Computed values

diamond-cubic germanium in Fd-3m, cubic, substitutional Se impurity (Se_Ge), neutral, 1e20 defects/cm³
functional: PBEsol (partly with r2SCAN force constants) + T-matrix and Boltzmann transport
remark: the same calculation in r2SCAN missed its lab check; rough, as its electronic state depends on the k-points; the host's gap nearly or wholly closes in this functional; the force constants are rough
average phonon-defect scattering rate at 0.5 THz due to the mass difference only: 0.00011 ns⁻¹
average phonon-defect scattering rate at 1 THz due to the mass difference only: 0.0021 ns⁻¹
average phonon-defect scattering rate at 1.5 THz due to the mass difference only: 0.020 ns⁻¹
average phonon-defect scattering rate at 2 THz due to the mass difference only: 0.17 ns⁻¹
average phonon-defect scattering rate at 3 THz due to the mass difference only: 0.25 ns⁻¹
average phonon-defect scattering rate at 4 THz due to the mass difference only: 0.065 ns⁻¹

Mg-doped antipolar orthorhombic Pbca Hf0.5Zr0.5O2 with 3.12% Mg on the cation sites and 1.56% charge-compensating O vacancies on the O sites, clamped to the polar phase's (111) plane at -2% biaxial strain, in its own lowest orientation, one quasi-random Zr16Hf15MgO63 cell
functional: r2SCAN+rVV10
mean Bader charge on Mg atoms: 1.76 e
mean Bader charge on Hf atoms: 2.72 e
mean Bader charge on Zr atoms: 2.69 e
mean Bader charge on O atoms: -1.36 e

indium gallium zinc oxide (InGaZnO4) in P2/m, monoclinic, antisite Zn on the Ga sublattice (Zn_Ga), with its cations ordered, net spin 1 μB at charge 0 and 0 μB at charge -1
functional: DD-r2SCAN
remark: the carrier changes its orbital on the way; from an extrapolated curve; such barriers missed their lab check, and real ones can be far lower
ΔE_b for hole capture, q = -1 (classical, from potential energy curves along the configuration coordinate): 0.03 eV

bare (110) face of tungsten, tetrakis(tert-butoxo)hafnium adsorbed on a full inhibitor layer of acetylacetone (enol) (bound by Hacac → C5H7O2* + ½ H2; 2.7 per nm²), 1.48 nm² cell
functional: transition-state theory on optB88-vdW//r2SCAN+rVV10
remark: not checked against measurements; with estimated vibrations
log10(k_des/s⁻¹) for molecular desorption at 150 °C: 8.7
log10(k_des/s⁻¹) for molecular desorption at 250 °C: 11.0
log10(k_des/s⁻¹) for molecular desorption at 350 °C: 12.6

(Lu, Ta) co-doped monoclinic ZrO2 (P21/c) with 12.5% Lu and 12.5% Ta on the cation sites, stress-free, one quasi-random Zr24Lu4Ta4O64 cell
functional: HSE06 on r2SCAN+rVV10 geometries
remark: not checked against measurements
highest occupied level relative to that of the polar Pca2_1 phase, aligned at the anions: -0.01 eV
CBM relative to the polar Pca21 phase's CBM, anion-aligned: -0.24 eV

bare (111) face of copper, reaction [C4H9S]* + Zr(NMe2)4 → NMe2* + [C4H9S]Zr(NMe2)3* (Zr(NMe2)4 = tetrakis(dimethylamido)zirconium) at a full inhibitor layer of butanethiol (bound by BuSH → C4H9S* + ½ H2; 6.1 per nm²), 1.48 nm² cell, gas at 10 Pa
functional: transition-state theory on optB88-vdW//r2SCAN+rVV10
remark: not checked against measurements; a higher saddle may lie on the way; a surface atom is drawn up, over an unknown barrier; an inhibitor lifts off the surface, over an unknown barrier; from a constrained structure, not a true saddle; with estimated vibrations
log10(k/s⁻¹) from the adsorbed state at 250 °C: -11.4

β-Si3N4(0001) with 6.0 NH2 and 6.0 NH per nm², etch step (*N)2(*NH)Si(OCH3) + HF(g) → (*N)2(*NH)SiF + CH3OH(g) (HF replacing OCH3), 1.50 nm² cell
functional: r2SCAN+rVV10
change in zero-point energy from the adsorbed reactant to the transition state: -0.03 eV
ΔZPE (separated reactants → TS): 0.06 eV
vibrational zero-point correction to ΔE_ads of the unreacted molecule: 0.09 eV
change in zero-point energy from isolated reactants to isolated products: 0.05 eV

aqueous cleavage of the Sn-O bond of Sn(OH)3-OZn(OH)(H2O)2 (a cluster model of an oxide of In, Ga, Zn or Sn, such as IGZO or ITO) by HF, 3 further explicit waters, etchant at 1 mol/L, a path on which the metal first binds the new group
functional: ωB97M-V/C-PCM//B3LYP-D4
remark: this method missed its lab check; includes the metal's uptake of water; the metal may hold too few waters; forms with a further bridge, which can be much lower, were left out
G(reactant complex) − G(separated reactants) at 25 °C: -123.9 kJ mol⁻¹
Gibbs free energy of the first transition state (Sn-F bond formation) relative to the separated reactants at 25 °C: -71.6 kJ mol⁻¹
Gibbs energy change at 25 °C from the separated reactants to the first intermediate (bond uncleaved, metal bearing a new group other than water): -149.5 kJ mol⁻¹
G(TS2, 2 H transfers) − G(separated reactants) at 25 °C: -79.0 kJ mol⁻¹
ΔG(separated reactants → Int2) at 25 °C, with the bond still intact and a new ligand other than water on the metal: -85.7 kJ mol⁻¹
free energy of the third transition state (Sn-O bond breaking) with respect to the isolated reactants at 25 °C: -84.2 kJ mol⁻¹

a-SiO2 slab with 4.1 surface OH per nm², reaction Al(iBu)3 → AlC8H18* + C4H9* (Al(iBu)3 = triisobutylaluminium), 1.45 nm² cell, gas at 10 Pa
functional: transition-state theory on ωB97M-V//r2SCAN+rVV10
remark: r2SCAN+rVV10 missed its lab check on sticking probabilities; one patch of a glass that a learned potential made; the slab has a lower form; with estimated vibrations
log10(k/s⁻¹) from the adsorbed state at 250 °C: 0.1

second transition state in the aqueous cleavage of the Si-N bond of Si(NHSiH3)2(OH)-NHSiH3 (a cluster model of silicon nitride) by HF with acetic acid, 3 further explicit waters, etchant at 1 mol/L, its parts already together, associative path; at this point: Si-N breaks
functional: B3LYP-D4/C-PCM
Si-N bond distance (bond to the leaving group): 2.597 Å
magnitude of the imaginary wavenumber: 88 cm⁻¹

amorphous In-Ga-O with In:Ga = 1:1, In atom (bonded to 5 O at 2.04 to 2.21 Å), defect-free, quenched sample 1
functional: LAK on r2SCAN geometries
remark: such values missed their lab check, which had only other elements; a learned potential made the glass
¹¹⁵In nuclear quadrupole coupling constant (C_Q): -148 MHz

monoclinic hafnium(IV) oxide in P2_1/c, monoclinic, N–N complex (N_i–N_i), charge -1, spin 1/2, about Ci symmetry, nucleus: N with 1 N at 1.16 Å and 3 Hf at 2.12 to 2.82 Å, part of the defect and with the most spin, mean of 2 alike
functional: hybrid DFT (HSE06)
isotropic hyperfine parameter A_iso of ¹⁴N: 4.38 MHz
b(¹⁴N) in A∥ = a + 2b: 19.9 MHz
¹⁴N nuclear quadrupole coupling constant: 3.79 MHz
asymmetry parameter η: 0.21
net unpaired spin inside the atomic Voronoi polyhedron: 0.358 electrons
atomic s spin population ρ_s (PAW sphere): 0.005 electrons

zinc-blende phase of Al0.75Sc0.25N in which calcium substitution for 18.8% of the cations is compensated by vacancies on 6.25% of the nitrogen sublattice, stress-free, one quasi-random Al27Sc12Ca9N45 cell
functional: DFT-LDA
remark: the same calculation in HSE06 missed its lab check
computed band gap E_g (counting any defect levels): 1.08 eV

initially bare AlN(10-10) surface at HBr coverage of 3.2 nm⁻², removal of one surface atom as AlBr3(g), 0.93 nm² cell
functional: RPBE//r2SCAN+rVV10
remark: not checked against measurements; an upper bound
energy required for removal at the least strongly held site found, any ligands being taken from the surface: 5.72 eV

polar orthorhombic (Pca21) ZrO2 with Lu on 3.12% of the cation sites and Nb on 3.12% of the cation sites, stress-free, one quasi-random Zr30LuNbO64 cell
functional: DFT-LDA
remark: not checked against measurements
a-axis lattice parameter: 5.213 Å
b-axis length: 5.016 Å
c-axis length: 5.031 Å

gas-phase dissociation Ru(PhEt)(dmbd)⁻ → Ru(dmbd)⁻ + PhEt, PhEt: ethylbenzene, dmbd: 2,3-dimethylbutadiene
functional: ωB97M-V//ωB97X-D3(BJ)
remark: not checked against measurements; the ion is at best metastable
energy of dissociation at 0 K: 2.23 eV